r2SCAN on HSE06 geometries predicts that As on N's site in β-Si3N4 (P63/m) (charge +1, spin 1/2, on the N site with 3 Si at a mean 1.73 Å, about C3h symmetry, nucleus: N with 3 Si at 1.71 to 1.74 Å, 3.01 Å from the atom with the most spin, mean of 6 alike) (remark: this charge is never the stable one) has a ¹⁴N quadrupole coupling constant e²qQ/h of -2.09 MHz and a net spin within the atom's Voronoi cell of 0.014 electrons.

r2SCAN meta-GGA gives an O atom (bonded to 3 In and 1 Zn; 3.24 Å from the defect) at an O vacancy (charge 0; the missing O was bonded to 1 In, 1 Ga and 2 Zn; nearest metals In at 1.7 Å, Zn at 1.9 Å, Zn at 2.1 Å, Ga at 2.6 Å and In at 3.3 Å) in InGaZnO4 (amorphous) (remark: such values missed their lab check; a learned potential made the glass) a ¹⁷O quadrupolar coupling constant C_Q of -2.04 MHz and an EFG asymmetry parameter η of 0.64.

r2SCAN on HSE06 geometries predicts that H at an interstitial site neighboring a F-for-O substitution in monoclinic HfO2 (P2_1/c, No. 14) (charge -1, spin 1/2, on the O site with 3 Hf at a mean 2.08 Å, about C1 symmetry, nucleus: Hf with 7 O at 2.05 to 2.26 Å, 3.41 Å from the atom with the most spin) (remark: this charge is never the stable one) has a net spin within the atom's Voronoi cell of 0.018 electrons.

ωB97M-V//r2SCAN+rVV10 gives the reaction OH* + Hthd → thd* + H2O (Hthd = 2,2,6,6-tetramethyl-3,5-heptanedione (enol)) on amorphous Al2O3 film surface with an areal OH density of 7.2/nm² (surface cell area 2.22 nm²) (remark: r2SCAN+rVV10 missed its lab check on barriers; one patch of a glass that a learned potential made; the slab has a lower form) an activation barrier from the adsorbed state of 0.56 eV and an ETS relative to the separated reactants of -1.03 eV.